First-principles data

Within r²SCAN+rVV10, cubic HoTl(100) on cubic SrO(100) (remark: this method failed a lab check: work of separation) is found to have an interface separation energy of 1.86 J m-2.